Calculated properties

form II of the (20-23) grain boundary in Ru
functional: PET-MAD (a learned potential)
boundary energy: 1.65 J/m²
excess volume: 0.169 Å